Calculated properties

We ran HSE06 on Pt3PdNi4 in Pmm2 (remark: doubtful: it includes the strain energy of another functional's geometry) and found that its formation energy per atom is -0.20 eV atom⁻¹.
When triclinic GaRbBr6 in No. 1 is calculated with GGA-PBEsol (remark: without LO-TO splitting), the ω_max(Γ) is 275 cm-1.